First-principles data

According to PBEsol, Zn3Cd3SSe5 (space group P3m1) has a formation energy from the elements of -0.59 eV/atom. According to r²SCAN+D3(BJ), ordered ZnS$_{0.5}$Se$_{0.5}$ (space group P-4m2, #115) has a calculated lowest direct bandgap of 2.229 eV.